| Crystal | Symmetry | Case | Theory | Remark | Result | measured |
|---|---|---|---|---|---|---|
| La4AsSe7 | P-4m2 | - | GGA-PBEsol | - | volume 24.6 Å³/atom | - |
| Na₂SiMoN₄ | I4̄, tetragonal | +4.5% biaxial strain in the (001) plane, other dimensions held | HISS | - | calculated smallest direct gap 4.029 eV; hole mass (harmonic mean over directions) 1.689 m_e | - |
| GaIn₇P₂As₆ | Pmm2, orthorhombic | +2% biaxial strain in the (001) plane | r²SCAN | - | energy relative to the unstrained cell 5.533 meV/atom; mean in-plane stress, positive in tension 1.623 GPa | - |
| Mo₃SnSe₃Te₅ | P3m1, trigonal | - | rev-vdW-DF2 | - | density 7.205 g/cm³; mean distance to the nearest neighbour 2.777 Å; lattice constant a 3.424 Å; lattice constant c 29.09 Å; mean distance from the Sn site to its 6 nearest neighbours 3.278 Å | - |
| InGaAs2 | P3m1 | on the lattice of InGaSb2 | HSE | - | calculated band gap 0.00 eV | Ga0.5In0.5As (alloy): band gap = 0.8 eV (polycrystal, 100 K, direct, n = 5e16 to 2.5e18 cm-3, photoconductivity) |
| MnGe₂O₅ | P1̄, triclinic | - | PBEsol+DMFT | not the ground state | largest lasting moment of a d shell in the paramagnet 4.867 μB; largest instantaneous moment of a d shell 4.881 μB | - |
| BaKP | F4̄3m, cubic | -1.2% biaxial strain in the (110) plane | HSE | doubtful | hole mass (harmonic mean over directions) 1.232 m_e | - |
| Sn₃W₂Se₁₀ | C2/m, monoclinic | - | rev-vdW-DF2 | - | density of states within about 0.4 eV of the Fermi level 0.463 states/eV per atom | - |